DFT results

## bare Ru(0001), surface Ru atom (bonded to 9 Ru, and to O and C of the adsorbate; level with the adsorbate-free surface's top heavy atom) beside reacted CoCp(CO)2 (split into C6H5CoO (on Ru) and CO (on Ru)), coverage 0.99 per nm²
RPBE ΔSCF on r²SCAN+rVV10 geometries results
remark: its lab check passed, but had no case like this; other products may be lower
core-level Ru 3d5/2 binding energy (from the Fermi level, calibrated to one measured line): 279.89 eV
core-level Ru 3d5/2 binding-energy shift (relative to the substrate's own line): -0.10 eV